a 4-atom Fe cluster on monolayer WS2, lowest form found, unreacted with the surface by rev-vdW-DF2 (remark: the same calculation in r2SCAN+rVV10 missed its lab check; rests on an intact structure that is metastable against reacting with the surface) => E_detach (one atom to an isolated adatom) 1.80 eV, energy to split into supported clusters of 2 and 2 atoms 2.46 eV
a 6-atom Pt cluster on β-Si3N4(10-10) with 4.5 NH2 and 4.5 NH per nm², lowest form found, unreacted with the surface by PBEsol (remark: the same calculation in r2SCAN+rVV10 missed its lab check; an atom lies within the surface; may include a change of the surface itself; a lower flat form between the capping groups may have been missed; rests on an intact structure that is metastable against reacting with the surface; the flat form isn't level) => E_detach (one atom to an isolated adatom) 1.91 eV
Fe5 cluster adsorbed on clean GaN(101̄0), lowest total energy among the structures sampled, no cluster-surface reaction by PBEsol (remark: the same calculation in r2SCAN+rVV10 missed its lab check; the intact adatom is only metastable; rests on an intact structure that is metastable against reacting with the surface) => E_detach (one atom to an isolated adatom) 1.91 eV
a 3-atom Mn cluster on bare InP(110), lowest form found, unreacted with the surface by r2SCAN+rVV10 (remark: this method missed its lab check; an atom lies within the surface; includes a change of depth between the clusters; the intact adatom is only metastable; rests on an intact structure that is metastable against reacting with the surface) => E_detach (one atom to an isolated adatom) 0.67 eV
Rh_n (n = 5) on an α-cristobalite SiO₂(101) slab carrying 4.9 surface NH₂ groups/nm², lowest total energy among the structures sampled, no cluster-surface reaction by PBEsol (remark: the same calculation in r2SCAN+rVV10 missed its lab check; may include a change of the surface itself; rests on an intact structure that is metastable against reacting with the surface; the surface is metastable, as it has a lower form) => E_detach (one atom to an isolated adatom) 1.82 eV
a 6-atom Re cluster on Ag(111), lowest form found, unreacted with the surface by PBEsol (remark: the same calculation in r2SCAN+rVV10 missed its lab check; rests on an intact structure that is metastable against reacting with the surface) => E_detach (one atom to an isolated adatom) 5.04 eV